## Na2H11PO8 in No. 31, +1.5% uniaxial strain along [100]
PET-OMat-S+D3(BJ) (machine-learned potential) results
remark: without LO-TO splitting
top optical phonon: 3508 cm⁻¹

## Mo3CAs in Cmcm, +0.5% biaxial strain in the (001) plane
MACE-MPA-0 (machine-learned potential) results
energy relative to the unstrained cell: 0.596 meV/atom
mean in-plane stress, positive in tension: 1.310 GPa

## Pb4CdSe5 in No. 166
PET-MAD-S 1.6 (machine-learned potential) results
lowest optical phonon at the zone centre (negative if imaginary): 30.10 cm⁻¹

## Lu2OS2 in No. 14
AM05 results
computed band gap: 2.66 eV